First-principles data

the oxidation of the Ge–Si bond in SiGe (modeled as a GeH(SiH3)(OH)-SiH3 cluster) by H2O2 together with F⁻ in aqueous solution (3 further explicit waters, etchant at 1 mol/L, its parts already together, multistep oxidation) was studied in ωB97M-V/SMD//B3LYP-D4 (remark: this method missed its lab check), where its Gibbs energy of the product complex relative to the separated reactants (25 °C) equals -429.6 kJ/mol.
An O atom (bonded to C, and to Hf of the surface; accepting an H bond from O) of intact adsorbed acetylacetone (enol) on hydroxylated monoclinic HfO2(-111), with 2.3 terminal OH, 2.3 bridging OH and 2.3 H2O per nm² (coverage 0.76 per nm²) was studied in PBEsol ΔSCF on r²SCAN+rVV10 geometries (remark: its lab check passed, but had no case like this; at best metastable, as a reacted form is lower), where its core-level O 1s binding energy (from the vacuum level of the adsorbate-free surface, calibrated to one measured line) equals 537.42 eV and its core-level O 1s binding-energy shift (relative to the substrate's own line) equals 2.54 eV.
Within r2SCAN, an O atom (of a hydroxyl; neighbours Zn at 1.99 Å (which has 4 O), Zn at 2.01 Å (4 O), Zn at 2.03 Å (5 O); H at 0.985 Å; 0.99 Å from the defect) at interstitial H (charge +1; as a hydroxyl; nearest metals Zn at 2.4 Å, Zn at 2.4 Å, Zn at 2.4 Å, Ga at 2.6 Å and Zn at 2.8 Å) in gallium zinc oxide (amorphous, 1 Ga per 2 Zn) (remark: not checked against measurements; a learned potential made the glass; includes a lasting rearrangement of the glass; without the cell's charged background, about 0.2 eV higher per unit of positive charge; with the core hole its sign may differ) is found to have an initial-state O 1s binding-energy shift (relative to its element's mean in the defect-free film) of 0.13 eV and an initial-state O 1s binding-energy shift (relative to the same atom without the defect) of 0.48 eV.
The band of the rock of SnH2 bonded to Ge (mixed with the torsion of SnH2 bonded to Ge; one mode per cell) at the reacting site after the step SnH4(g) → SnH3* + H* (at neighbouring atoms of two dimers in one row (bare Si and bare Ge)) on pristine Si(001)(2×1) (2.4 nm² cell) was studied in PBEsol (remark: not checked against measurements; the product may have lower forms), where its infrared intensity (per cell, field normal to the surface) equals 0.0 km/mol.
I on C's site in 3C-SiC (F-43m) (charge +1, no free-carrier scattering) was studied in HSE06 (partly with r²SCAN force constants) + T-matrix and Boltzmann transport (remark: the same calculation in r2SCAN missed its lab check on dopants that give free carriers; the defect's scattering is probably a little low; may not be converged in the phonon mesh; rough, as it's largely extrapolated to long waves; from a small supercell, whose images affect the defect strongly), where its lattice thermal conductivity at 300 K (1e21 defects/cm³) equals 53.5 W/(m K).
Within G0W0@ωB97X-D3(BJ)//ωB97X-D3(BJ), gaseous CoFCl(tmeda) (name: chlorofluoro(tetramethylethylenediamine)cobalt) (remark: not checked against measurements) is found to have a binding energy of occupied level 31 (counted from the highest, with levels of like energy grouped) of 14.9 eV, a binding energy of occupied level 32 (counted from the highest, with levels of like energy grouped) of 15.0 eV, a binding energy of occupied level 33 (counted from the highest, with levels of like energy grouped) of 16.0 eV, a binding energy of occupied level 34 (counted from the highest, with levels of like energy grouped) of 16.5 eV, a binding energy of occupied level 35 (counted from the highest, with levels of like energy grouped) of 16.5 eV and a binding energy of occupied level 36 (counted from the highest, with levels of like energy grouped) of 17.0 eV.
Within harmonic transition-state theory on r²SCAN+rVV10//rev-vdW-DF2, the reaction IrCp(CO)2* → Ir(CO)2* + (Cp)* on Ir(111) precovered with 1.9 (Cp) per nm² (1.61 nm² cell) (remark: the same calculation in rev-vdW-DF2 missed its lab check on clean surfaces' barriers; an adsorbate's ring lies on the surface, and has nearly left its metal; the layer has a lower arrangement that the search missed; may be too fast, as any rise to the separated fragments isn't counted) is found to have a log10 of the forward rate constant in s⁻¹ (200 °C) of 7.0, a log10 of the forward rate constant in s⁻¹ (300 °C) of 8.2 and a log10 of the forward rate constant in s⁻¹ (400 °C) of 9.1.
the oxidation of the In–Sb bond in the InSb cluster model In(OH)2(H2O)-SbH2 by H2O2 in aqueous solution (3 further explicit waters, etchant at 1 mol/L, multistep oxidation) was studied in ωB97M-V/C-PCM//B3LYP-D4 (remark: this method missed its lab check; probably too high, as this functional overestimates saddles with a long O-O bond; the metal has fewer neighbors than in many solids, so may react far more easily than its film; the metal may hold too few waters; ωB97M-V's barriers on metals are below measured ones), where its Gibbs energy barrier at 25 °C (largest rise from the reactants or any minimum reached first) equals 104.5 kJ/mol and its log10 of the Eyring rate per bond in s⁻¹ (25 °C, 1 mol/L of etchant) equals -5.5.
the gas-phase dissociative ionization e⁻ + MnCp(CO)(NCMe) → MnCp(NCMe) + CO⁺ + 2 e⁻ (NCMe: acetonitrile) was studied in B2GP-PLYP-D3(BJ)//ωB97X-D3(BJ) (remark: not checked against measurements; a ground state's spin is unsure; spin-contaminated), where its thermochemical threshold energy at 0 K equals 14.25 eV.
Within optB88-vdW//rev-vdW-DF2, atomic H adsorbed on Rh(211) precovered with 5.6 Cl per nm² (1.07 nm² cell) (remark: the same calculation in rev-vdW-DF2 missed its lab check on clean surfaces) is found to have a formation energy (against H2(g)) of -0.34 eV and a change in adsorption energy from the clean surface (positive if weaker) of 0.18 eV.
A surface Zn atom (bonded to 4 O; 1.3 Å below the adsorbate-free surface's top heavy atom; Zn-O 1.96 to 2.02 Å; one of 2 alike) beside the adsorbed product of the step O-H* + O-GaMe2* → (O)2GaMe* + CH4 (earlier: GaMe3 binds at O-H and loses Me as CH4) on hydroxylated (0001) surface of wurtzite ZnO with 5.6 bridging OH groups per nm² (coverage 0.92 per nm²) was studied in HSE06 ΔSCF on r²SCAN+rVV10 geometries (remark: its lab check passed, but had no case like this; the slab has an unscreened polarization field; the slab's own field lowers the top's lines by roughly 0.2 eV against the substrate's; its calibration, in a metal, may not carry over; the product may have lower forms), where its core-level Zn 2p3/2 binding energy (from the vacuum level of the adsorbate-free surface, calibrated to one measured line) equals 1023.94 eV.
The reaction Si-O + HF → Si-F + H-O of one molecule with one Si-O bond in a-La2Si2O7 (at one 1.64 Å bond picked for a low product, with the attacked Si bonded to 4 O, and the leaving O to 1 Si and 2 La at angles of 96° and 108° to the bond) was studied in PBE0-D3(BJ) on r²SCAN+rVV10 geometries (remark: barely checked against measurements; a learned potential made the glass; other bonds change too; probably about 0.2 eV too low, to judge by coupled cluster on molecules; the search is unsure in glasses with a metal; the highest of 2 saddles; a higher saddle may lie on the way), where its transition-state energy (relative to the free gas and the empty glass) equals 0.51 eV.
magnesium and zirconium co-doped GaN, hexagonal BN-like polymorph with planarity enforced, 8.33% and 8.33% of cation sites respectively (clamped to the wurtzite phase's (0001) plane at +2% biaxial strain, one quasi-random Ga40Mg4Zr4N48 cell) was studied in HSE06 on r²SCAN+rVV10 geometries (remark: not checked against measurements), where its energy relative to the wurtzite film equals 345.4 meV per formula unit.
the reaction Al(CH3)2Cl* → Al(CH3)2* + Cl* on Al/Rh-terminated RhAl(110) precovered with 11.9 F per nm² (1.01 nm² cell) was studied in rev-vdW-DF2 (remark: this method missed its lab check on clean surfaces' barriers; the surface itself rearranges; the layer rearranges into a higher form than its reference, and a lower one may exist; an adsorbed state may be short-lived; it may split as it lands; the layer has a lower arrangement that the search missed; may include a further rebuilding of the surface), where its activation barrier from the adsorbed reactant equals 0.18 eV.
The etch step HBr(g) → Br (on 2 La) + H (on 1 OH) (HBr splitting its H-Br bond, starting over La and O) on hydroxylated hexagonal La2O3(0001), with 10.0 OH per nm² (1.20 nm² cell) was studied in RPBE//r²SCAN+rVV10 (remark: not checked against measurements; other bonds change too; the surface has many forms, and lower ones may exist; the surface is metastable, as it has a lower form), where its energy of the same dissociation (from the separated reactants to its lowest product found, which may be bonded otherwise than in the equation) equals -1.55 eV.
Within HISS, a Li_Al center in sapphire (Al2O3) (net spin 0 μB at charge 0 and 1 μB at charge -1) (remark: from an extrapolated curve; such values missed their lab check) is found to have a relaxation energy (charge 0, from the geometry of charge -1) of 3.09 eV.